{"formula": "gas-phase reaction Hf(CH3)2Cp2 + cyclo[NHSiH2NHSiH2] → Hf(NHSiH2NHSiH2(cyclo[CHCHCHCHCH]))(CH3)2Cp", "case": "second reactant: a molecular model of a silazane ring of two Si; surface modeled: silicon nitride", "xc": "PW6B95-D3(BJ)//ωB97X-D3(BJ)", "remark": "not checked against measurements; another of the model's groups binds in the highest saddle, which may lie too low; a structure keeps a stray imaginary mode; part of the path wasn't followed, so the barrier may be higher", "enthalpic barrier at 298 K from infinitely separated reactants along the singlet reaction path [kJ mol⁻¹]": 75.7}
{"formula": "gas-phase reaction Ru(EtCp)(dmpd) + C6H5OH → Ru(OC6H5)(EtCp) + Hdmpd", "case": "second reactant: a molecular model of a phenolic hydroxyl; surface modeled: an oxidised carbon mask, or a resist; Hdmpd: 2,4-dimethyl-1,3-pentadiene, dmpd: 2,4-dimethylpentadienyl", "xc": "ωB97M-V//ωB97X-D3(BJ)", "remark": "not checked against measurements; the saddle lies below the separated products; part of the path wasn't followed, so the barrier may be higher", "enthalpic barrier at 298 K from infinitely separated reactants along the singlet reaction path [kJ mol⁻¹]": 68.3}
{"formula": "gas-phase reaction Ba(dmap)2 + H2O → Ba(OH)(dmap) + Hdmap", "case": "dmap: 1-dimethylamino-2-propoxo", "xc": "PBE0-D3(BJ)", "remark": "not checked against measurements; the saddle lies below the separated products; the reactants first form a complex; the barrier from the reactants' complex may be much higher", "Δ‡H (one step, 298 K, from separated reactants) [kJ mol⁻¹]": -74.4, "ΔS‡ (298 K, 1 bar), one step, relative to separated reactants [J/(mol K)]": -147}
{"formula": "gas-phase reaction Sn(OEt)2 → SnH(OEt) + MeCHO", "xc": "PBE0-D3(BJ)", "remark": "not checked against measurements; the saddle lies below the separated products", "Δ‡H at 298 K (one step) [kJ mol⁻¹]": 119.5, "single-step entropy of the transition state relative to the reactants at 298 K and 1 bar [J/(mol K)]": -4}
{"formula": "MoCl₅ + SiH₄ → Mo(SiH₃)Cl₄ + HCl (silylation, gas phase)", "xc": "PBE0-D3(BJ)//ωB97X-D3(BJ) (ωB97X-V for some structures)", "remark": "not checked against measurements", "ΔH‡(298 K) relative to separated reactants on the doublet surface [kJ mol⁻¹]": 65.0}
{"formula": "the gas-phase reaction ZnH(NMe2) → ZnH2 + MeN=CH2", "xc": "PBE0-D3(BJ)", "remark": "not checked against measurements", "Δ‡H at 298 K (one step) [kJ mol⁻¹]": 169.9, "single-step entropy of the transition state relative to the reactants at 298 K and 1 bar [J/(mol K)]": 5}
{"formula": "the gas-phase reaction Hf(NEtMe)(OMe)3 → HfH(OMe)3 + MeN=CHMe", "xc": "PBE0-D3(BJ)", "remark": "not checked against measurements; the saddle lies below the separated products", "Δ‡H at 298 K (one step) [kJ mol⁻¹]": 167.7, "single-step entropy of the transition state relative to the reactants at 298 K and 1 bar [J/(mol K)]": -22}
{"formula": "gas-phase reaction Sn(tBu)(NMe2)3 + H2O → Sn(tBu)(NMe2)2(OH) + HNMe2", "xc": "ωB97M(2)//PBE0-D3(BJ)", "remark": "not checked against measurements; the reactants first form a complex; the barrier from the reactants' complex may be much higher", "Δ‡H (one step, 298 K, from separated reactants) [kJ mol⁻¹]": -3.9}